Formula  Symmetry  Case  Theory  Remark  Result
bare (111)-oriented platinum surface  -  O atom (bonded to 3 Pt of the surface) of the adsorbed product of the step MoO2Cl2 → MoOCl2* + O*, θ = 0.94 nm⁻²  RPBE ΔSCF on r2SCAN+rVV10 geometries  its lab check passed, but had no case like this; the program warned about the relaxation's electronic state; the product may have lower forms  core-level O 1s binding energy (from the Fermi level, calibrated to one measured line) 530.04 eV
amorphous In-Ga-Zn-O (In:Ga:Zn = 1:3:6)  -  O atom (bonded to 1 Ga and 2 Zn; 2.62 Å from the defect) at interstitial H (charge +1; as a hydroxyl; nearest metals Zn at 2.5 Å, Zn at 2.5 Å, Zn at 2.5 Å, In at 2.6 Å and Zn at 3.1 Å)  HSE06 on r2SCAN geometries  such values missed their lab check; a learned potential made the glass  quadrupole coupling C_Q of ¹⁷O 5.13 MHz
otherwise H-covered Si(001)-2×1  -  band of the antisymmetric deformation of GeH3 bonded to Si (one mode per cell) at the reacting site after the step Ge2H6(g) → GeH3* + GeH3* (at neighbouring atoms of two dimers in one row (bare Si and bare Ge)), 2.4 nm² cell  rev-vdW-DF2  not checked against measurements; the product may have lower forms  infrared intensity (per cell, field normal to the surface) 1.4 km/mol
amorphous Ga-Zn-O with Ga:Zn = 1:5  -  Zn atom (bonded to 3 O; to 4 O without the defect; 3.56 Å from the defect) at an O vacancy holding one H (charge +1; as H on metal; the missing O was bonded to 4 Zn; nearest metals Zn at 1.7 Å, Zn at 2.1 Å, Zn at 2.8 Å, Zn at 3.2 Å and Zn at 3.6 Å)  r2SCAN  such values missed their lab check; a learned potential made the glass; includes a lasting rearrangement of the glass  quadrupole coupling C_Q of ⁶⁷Zn 47.9 MHz; field-gradient asymmetry η 0.62
low quartz (silicon dioxide)  -  Mg-vacancy pair (Mg(Si)–V(O)), charge +1, spin 1/2, about C1 symmetry, nucleus: Mg with 3 O at 1.80 to 1.96 Å, part of the defect, 1.96 Å from the atom with the most spin  DD-PBE0 on HSE06 geometries  HSE06, which gave the structure, may spread the hole too far; the isotropic part lacks core polarization  isotropic ²⁵Mg hyperfine coupling a 3.46 MHz; axial ²⁵Mg hyperfine coupling b (A∥ = a + 2b) -0.31 MHz
polar Pca2₁ phase of HfO₂ with 9.38 cat.% Ti  -  0 GPa, Hf₂₉Ti₃O₆₄ quasirandom supercell, single configuration  HSE06  not checked against measurements  calculated band gap (counting any defect levels) 4.82 eV
amorphous Al₂O₃ with 7.2×10¹⁴ OH/cm²  -  reaction O-H* + MoOCl4 → O-MoOCl3* + HCl at a full inhibitor layer of (dimethylamino)trimethylsilane (bound by SiMe3(NMe2) + H* → SiC3H9* + C2H7N; 2.7 per nm²), at a gas pressure of 10 Pa, in a 1.11 nm² simulation cell  transition-state theory on optB88-vdW//r2SCAN+rVV10  not checked against measurements; one patch of a glass that a learned potential made; the slab has a lower form; with estimated vibrations  Arrhenius activation energy of the reaction from the adsorbed state (400 °C) 1.26 eV; log10 of the rate constant of the reaction from the adsorbed state in s⁻¹ (400 °C) 3.0; log10 of the reverse rate constant in s⁻¹ (400 °C) 11.0; log10 of the reaction probability per collision (400 °C) -7.8
a shorted capacitor of polar (Pca21) Hf0.5Zr0.5O2 (001) between O-ended RuO2(100) electrodes  -  8 cation planes thick, ordered alloy, rutile RuO2 strained to fit the film, abrupt single-domain model, polarization counted from cubic fluorite, planes counted from the interface that the polarization points away from  r2SCAN+rVV10  not checked against measurements; the film became distorted at an interface  density of states at the Fermi level in cation plane 7 0.0025 per eV per cation; density of states at the Fermi level in cation plane 8 0.050 per eV per cation
thermal ALD of IrAl on Al/Ir-terminated IrAl(110) from Ir(CH2CHCH2)(CO)3, then Al(CH3)3, then H2  -  doses: 10 Pa for 2 s then 100 Pa for 10 s then 100 Pa for 10 s, with 5 s purges  a mean-field microkinetic model on optB88-vdW//rev-vdW-DF2 (worse than guessing on published processes)  this model missed its lab check; growth from the precursor alone may be false; the model has no sink for the precursor's carbon, so any that stays limits growth; self-limited growth, off the film's composition, with solid C favoured  net Al growth per cycle (200 °C) 0.028 atoms/nm²; net Ir growth per cycle (200 °C) 4.0 atoms/nm²
surface reaction Co(CH₃N(CH₃)CH₂CHN(CH₃)CH₃)(ads) → Co(ads) + CH₃N(CH₃)CH₂CHN(CH₃)CH₃(ads) on CoSi₂(111) (Si termination)  -  -  RPBE//rev-vdW-DF2  -  activation barrier from the adsorbed reactant 0.86 eV
Y₅Pt₃  No. 193  r2SCAN-relaxed structure  r2SCAN + Boltzmann transport with a constant mean free path  not checked against measurements  transverse orbital magnetoresistance Δρ/ρ (averaged over three axes, with field times mean free path at 100 T nm) 2.7 %; transverse orbital magnetoresistance Δρ/ρ (averaged over three axes, with field times mean free path at 1000 T nm) 57 %; longitudinal orbital magnetoresistance Δρ/ρ (averaged over three axes, with field times mean free path at 100 T nm) 1.3 %; longitudinal orbital magnetoresistance Δρ/ρ (averaged over three axes, with field times mean free path at 1000 T nm) 24 %
gaseous WCp2H2  -  name: bis(cyclopentadienyl)dihydridotungsten  r2SCAN-D4//ωB97X-D3(BJ)  not checked against measurements; the ion is at best metastable  adiabatic electron affinity -0.63 eV; anion vertical detachment energy 0.72 eV
dissociation of adsorbed CH₃NH into adsorbed CH₂NH and H on Ir(111)  -  -  harmonic transition-state theory on r2SCAN+rVV10//rev-vdW-DF2  the same calculation in rev-vdW-DF2 missed its lab check on barriers  log10 of the forward rate constant in s⁻¹ (200 °C) 8.5; log10 of the forward rate constant in s⁻¹ (300 °C) 9.3; log10 of the forward rate constant in s⁻¹ (400 °C) 9.8; log10 of the backward rate constant in s⁻¹ (300 °C, per site at unit coverages) 5.3
lanthanum-doped Hf₀.₅Zr₀.₅O₂ in the polar Pca2_1 phase, La on 6.25% of cation sites with compensating V_O on 1.56% of O sites  -  in-plane cell vectors of the polar phase's (001) plane scaled by 0% biaxial strain, own orientation of lowest energy, one special quasi-random Hf₁₅Zr₁₅La₂O₆₃ cell  LDA  not checked against measurements  energy relative to the polar Pca21 film 0.0 meV per formula unit
the reaction SiClN(C(CH3)(NCH3))(CH3)* → SiN(C(CH3)(NCH3))(CH3)* + Cl* on Ni-terminated δ-Ni2Si(100) (axes b < a < c)  -  -  optB88-vdW//rev-vdW-DF2  not checked against measurements; the surface itself rearranges  reaction energy (each species adsorbed separately) -0.10 eV
amorphous In-Ga-Zn-O (In:Ga:Zn = 3:1:2)  -  In atom (bonded to 6 O at 2.10 to 2.25 Å), quenched sample no. 1, free of defects  r2SCAN with semicore states  such values missed their lab check, which had only other elements; a learned potential made the glass; the sign means little, as η is near 1  quadrupole coupling C_Q of ¹¹⁵In -175 MHz
(110) SrTiO₃/LaAlO₃ perovskite SL  -  P2/m phase, 2/2 cation-layer periodicity, no external stress  r2SCAN+rVV10  not checked against measurements  effective coordination number of La 11.2; largest displacement of La from its ideal site 0.06 Å; mean bond length of Ti 1.940 Å; shortest bond of Ti 1.930 Å; effective coordination number of Ti 6; largest displacement of Ti from its ideal site 0.03 Å
monoclinic HfO₂(-111) hydroxylated to 2.3 bridged and 2.3 terminal OH groups/nm²  -  N atom (in C4H12HfN2; bonded to 2 C and Hf, and to Hf of the surface) of the adsorbed product of the step O-H* + O-Hf(NMe2)3* → (O)2Hf(NMe2)2* + HNMe2 (earlier: Hf(NMe2)4 binds at O-H and loses NMe2 as HNMe2), θ = 0.76 nm⁻²  r2SCAN ΔSCF on r2SCAN+rVV10 geometries  not checked against measurements; the product may have lower forms  core-level N 1s binding-energy shift (relative to N bonded to 2 C and Hf in gaseous Hf(NMe2)4) 0.10 eV; initial-state part of the N 1s shift (relative to N bonded to 2 C and Hf in gaseous Hf(NMe2)4) 1.11 eV; final-state (screening) part of the N 1s shift (relative to N bonded to 2 C and Hf in gaseous Hf(NMe2)4) -1.01 eV
CdHfO₃ crystallized in a perovskite lattice  -  sp. gr. R3c, zero-stress lattice held fixed, one domain at 0 K, pseudocubic a, b, c from shortest to longest  LDA  not checked against measurements  lowest principal static permittivity 21.1; middle principal static permittivity 21.1; highest principal static permittivity 28.8
gas-phase reaction Ti(iPr)(OMe)3 → Ti(OMe)3 + iPr  -  -  ωB97M-V//PBE0-D3(BJ)  -  bond dissociation enthalpy at 298 K 198.9 kJ/mol; Gibbs energy of reaction at 298 K and 1 bar 134 kJ/mol; Gibbs energy of reaction at 500 K and 1 bar 88 kJ/mol; Gibbs energy of reaction at 700 K and 1 bar 43 kJ/mol
dissociation of adsorbed NCCN into adsorbed CCN and N on Rh(211)  -  -  rev-vdW-DF2  not checked against measurements  reaction energy (each species adsorbed separately) -0.80 eV
ferroelectric LiNbO3  R3c  Zn on Nb's site  r2SCAN with HSE06 band edges  the carriers may be the host's own; a charge may not be stable  highest stable charge 3 e
β-silicon nitride  No. 176  Au substituting for Si, charge -2, spin 1/2, about C1 symmetry, nucleus: N with 2 Si at 1.65 Å and 1 Au at 2.04 Å, 2.04 Å from the atom with the most spin  r2SCAN on HSE06 geometries  in a test radical the isotropic part was over 25% off the all-electron value  isotropic ¹⁴N hyperfine coupling a 16.5 MHz; axial ¹⁴N hyperfine coupling b (A∥ = a + 2b) 4.21 MHz
Ge(OEt)4 adsorbed on bare Cu(111)  -  coverage 0.67 × 10¹⁴ cm⁻², molecular state  r2SCAN+rVV10  at best metastable, as a reacted form is lower in r2SCAN+rVV10  net Bader charge on the adsorbate -0.09 e; work function change on adsorption -0.88 eV